AlP [P4_2/mnm, No. 136], (100) biaxial strain, ε = -1.5% by DFT (r2SCAN) => elastic strain energy 3.628 meV/atom, mean in-plane stress (negative in compression) -1.758 GPa
Sc3Cu2Zn [P4/mmm, No. 123] by LAK => DOS near E_F (about ±0.2 eV) 0.588 states/eV per atom
Nb2Mo2CN2 [Imm2, No. 44] by DFT (LDA) => atomic volume 11.3 Å³ per atom
Ba2YAg5S6 [C2/m, No. 12] by DFT (r2SCAN) (remark: without LO-TO splitting) => highest-frequency Γ mode without LO–TO splitting 324 cm⁻¹